{"compound": "alpha-quartz silicon dioxide", "system": "arsenic-on-silicon substitution neighboring a gallium-on-silicon substitution, charge -1, spin 1/2, about C1 symmetry, nucleus: O with 1 Si at 1.62 Å and 1 As at 1.84 Å, 1.84 Å from the atom with the most spin", "method": "DFT-HSE06", "remark": "this charge is never the stable one", "PAW-sphere p spin population of the atom [electrons]": 0.195}
{"compound": "HfZrO4", "space_group": "Pc", "system": "Co on Hf's site, polar orthorhombic phase, Hf and Zr in alternate (001) planes, charge 0, spin 5/2, about C1 symmetry, nucleus: O with 1 Hf at 2.02 Å, 1 Co at 2.09 Å and 1 Zr at 2.12 Å, 2.09 Å from the atom with the most spin", "method": "DFT-HSE06", "remark": "a lower, rearranged state exists", "PAW-sphere p spin population of the atom [electrons]": 0.116}
{"compound": "Si2N2O", "space_group": "Cmc21", "system": "B on Si's site next to P on Si's site, charge +1, spin 1/2, about C1 symmetry, nucleus: O with 1 B at 1.43 Å and 1 Si at 1.62 Å, 2.47 Å from the atom with the most spin", "method": "DFT-HSE06", "remark": "not fully relaxed", "PAW-sphere p spin population of the atom [electrons]": 0.044}
{"compound": "o-hafnia", "space_group": "Pca2_1", "system": "lutetium-on-hafnium substitution, charge +1, spin 1, about C1 symmetry, nucleus: O with 3 Hf at 2.07 to 2.17 Å, 2.73 Å from the atom with the most spin", "method": "DFT-HSE06", "remark": "a lower, rearranged state exists; the electron may be partly the host's own", "PAW-sphere p spin population of the atom [electrons]": 0.041}